Computed values

compound  theory  remark  formation energy per atom (ΔE_f) [eV atom⁻¹]
glassy Mg0.64Si0.36O0.828N0.355  r2SCAN  a learned potential made the glass  -2.298
glassy Si20Ge13S67  r2SCAN+D3  a learned potential made the glass  -0.491
glassy 28.1Y2O3–43.8SiO2–17.2Al2O3–10.9Ta2O5 (mol%)  r2SCAN  a learned potential made the glass  -3.294
glassy As60Te40  r2SCAN+D3  a learned potential made the glass  0.115
glassy Ge32Ga14S54  r2SCAN+D3  a learned potential made the glass  -0.370